DFT results

Calculations on a Cl atom (in ClHSSb; bonded to Sb) of the adsorbed product of the step O-SbCl2* + H2S → O-SbCl(SH)* + HCl (earlier: SbCl3 binds at O-H and loses Cl as HCl) on α-cristobalite SiO₂(101) with 4.9 Q³ silanols/nm² (coverage 0.61 per nm²) with r2SCAN+rVV10 (remark: the product may have lower forms) yield a d(Cl–Sb) of 2.36 Å and a z coordinate relative to the highest non-hydrogen atom of the slab without adsorbate of 2.5 Å.
With HSE06 hybrid DFT, we obtain for Co on C's site in C (Fd-3m) (charge 0, spin 1/2, about C2v symmetry, nucleus: C with 4 C at 1.52 to 1.55 Å, 3.91 Å from the atom with the most spin, mean of 2 alike) a ¹³C isotropic hyperfine parameter a_iso of 23.8 MHz, an anisotropic ¹³C HFC A_aniso (A∥ = A_iso + 2A_aniso) of 2.84 MHz, an integrated spin magnetization in the atom's Voronoi volume of 0.022 electrons, a Ns↑ − Ns↓ in the atom's PAW sphere of 0.004 electrons and a p-projected spin magnetization within the atom's PAW sphere of 0.013 electrons.
With BEEF-vdW on rescaled rev-vdW-DF2 geometries, we obtain for the H_Si defect in the topmost plane of the Si-terminated (021) surface of ZrSi₂ (axes c < a < b, H sits at the side of the vacancy, whose formation is included) (remark: the same calculation in rev-vdW-DF2 missed its lab check on pure metals) a substitutional formation energy of H on the Si site relative to ½ H₂(g) and bulk Si of 0.00 eV and an energy change on moving the impurity to this site from an equivalent site 5.6 Å below the surface of -1.71 eV.
With PBEsol on rescaled r2SCAN geometries, we obtain for C trapped at a vacancy of O in RuO₂ (P4₂/mnm) (C next to 3 Ru) (remark: not checked against measurements; run without spin, though r2SCAN would give the crystal moments) an interstitial C–vacancy binding energy without zero-point correction (positive = attractive) of 3.08 eV and an energy released when the vacancy captures an interstitial C atom (positive if exothermic, with r²SCAN zero-point correction) of 3.16 eV.